DFT results

rev-vdW-DF2 run on Q³ α-cristobalite SiO2(101) surface (4.9 SiOH nm⁻²), band of the O-H stretch of weakly hydrogen-bonded OH bonded to Si and Y (one mode per cell) at the reacting site after the step Y-O-H* + HfCl4 → Y-O-HfCl3* + HCl (earlier: YCp3 binds at O-H and loses Cp as CpH, then H2O replaces the grafted group's Cp with OH, releasing CpH (twice)), simulation cell of 1.6 nm² (remark: not checked against measurements; one OH had gained or lost an atom beforehand, which the equation doesn't show; the product may have lower forms) finished: IR intensity per cell from the dynamic dipole normal to the surface = 220 km/mol
PBEsol run on adsorbate-free Ru(0001), band of the in-plane vibration of H bonded to three Ru (2 modes per cell) at the reacting site after the step RuCp2 → C10H9Ru* + H* (RuCp2 dissociates at a C-H bond of a ring), simulation cell of 1.0 nm² (remark: not checked against measurements; the product may have lower forms) finished: IR intensity per cell from the dynamic dipole normal to the surface = 0.7 km/mol
r2SCAN+rVV10 run on amorphous InGaZnO4 with 6.9 OH per nm², band of the torsion of OH bonded to Ga (one mode per cell) at the reacting site before the step O-H* + AlMe3 → O-AlMe2* + CH4, 1.2 nm² cell (remark: not checked against measurements; one small patch, and a learned potential made the glass) finished: IR intensity per cell from the dynamic dipole normal to the surface = 19 km/mol
r2SCAN+rVV10 run on clean Si(111)-2×2 with adatoms, band of the antisymmetric Si-H stretch of SiH3 bonded to Si (2 modes per cell) at the reacting site after the step SiH4(g) → SiH3* + H* (at an adatom and the nearest rest atom (bare Si and bare Si)), 1.5 nm² cell (remark: not checked against measurements; the product may have lower forms) finished: IR intensity per cell from the dynamic dipole normal to the surface = 0.1 km/mol